Simulation summary

Formula  Symmetry  System  Theory  Surface energy per unit area [J/m^2]
SiCO4  Cc  (010) surface, 7.8 Å film  MACE-MPA-0 (machine-learned potential)  -0.06